CsCl in F-43m / DFT (PBE) / energy relative to the CsCl-type phase: 37.62 meV per atom